According to r2SCAN, the (112) face of Ga₅PdY [P4/mmm, No. 123] has a r²SCAN ΔE_ads(H) of -0.06 eV, a r²SCAN ΔE_ads(S) of -1.79 eV and a difference in adsorption energies (H minus S) at the r²SCAN level of 1.73 eV. According to RPBE, the (100) face of Pd₅S₈ [F4̄3m, No. 216] has a hydrogen adsorption energy calculated with the RPBE functional of -0.146 eV, a CO adsorption energy (RPBE) of -0.30 eV and a RPBE adsorption energy difference ΔE_H − ΔE_CO of 0.16 eV. According to LDA, the (101̄1) face of Al₂Th [P6/mmm, No. 191] has a surface formation energy of 1.46 J m-2. At the r2SCAN+rVV10 level, AgKSe [Cmcm, No. 63] (spin polarization neglected) shows a density of 4.44 g/cm3 and a cohesive energy of 3.03 eV atom⁻¹. Measurements on AgKSe (PbFCl type, P4/nmm) find a density of 4.84 g/cm³ (X-ray density, X-ray diffraction).